Computed values

We ran PBE+D3(BJ) on WMo3S3Se5 [P3m1] (under biaxial strain of -2.4% in the (0001) plane) and found that its lattice constant a is 3.150 Å, its lattice constant c is 25.21 Å, its density is 7.382 g/cm³, its mean distance to the nearest neighbour is 2.452 Å, its shortest distance from S to its first shell of neighbours is 2.391 Å and its longest distance from S to its first shell of neighbours is 2.400 Å.

We ran MS2 on Zn4SSe3 [P3m1] (remark: doubtful: it includes the strain energy of another functional's geometry) and found that its energy of formation is -0.69 eV/atom.

When CoAl5 [P4/mmm] is calculated with MACE-MPA-0 (machine-learned potential), the bulk modulus is 99 GPa.

We ran PET-MAD-S 1.6+D3(BJ) (machine-learned potential) on W2MoS5Se [Cm] and found that its volume is 18.2 Å³/atom.

When PtFeNi6 [Fm-3m] (under biaxial strain of -1.5% in the (001) plane) is calculated with DFT (PBEsol), the density is 11.34 g/cm³, the mean distance to the nearest neighbour is 2.472 Å, the shortest distance from Ni to its first shell of neighbours is 2.472 Å, the longest distance from Ni to its first shell of neighbours is 2.513 Å and the strain normal to the (001) plane is 1.723 %.

We ran DFT (PBEsol) on VS [Cmcm] and found that its density is 5.388 g/cm³, its mean distance to the nearest neighbour is 2.354 Å, its lattice constant a is 3.124 Å, its lattice constant b is 5.403 Å, its lattice constant c is 6.061 Å and its mean distance from the S site to its 6 nearest neighbours is 2.355 Å. When VS (phase not stated) is measured, the density is 4.89 g/cm³ (specific gravity).

When Ca2CuSbO4 [P4/mmm] (at a pressure of 15 GPa) is calculated with DFT (PBE), the change in volume is -12.82 %.

We ran DFT (PBE) on InGaBN3 [Cm] and found that its lattice constant a is 16.90 Å, its lattice constant b is 3.135 Å, its lattice constant c is 4.890 Å, its density is 6.085 g/cm³, its mean distance to the nearest neighbour is 1.778 Å and its β of the conventional cell is 90.20 °.

We ran DFT (PBEsol) on PbZrO2Se [P4/mmm] (at 3 GPa) and found that its volume is 18.1 Å³/atom.

We ran SCAN on Ba3Al3SiGe2 [R32] and found that its density of states within about 0.2 eV of the Fermi level is 0.504 states/eV per atom.

When WMoO6 [P4/nmm] (under biaxial strain of -0.5% in the (001) plane) is calculated with r2SCAN meta-GGA, the lattice constant a is 5.268 Å, the lattice constant c is 8.085 Å, the density is 5.563 g/cm³, the mean distance to the nearest neighbour is 1.806 Å, the shortest distance from W to its first shell of neighbours is 1.737 Å and the longest distance from W to its first shell of neighbours is 1.895 Å.

We ran PBE+D3(BJ) on In3GaTeSe3 [P3m1] (at a pressure of 0.5 GPa) (remark: doubtful: the gap is so narrow that the bands may be crossed or inverted) and found that its calculated band gap is 0.11 eV.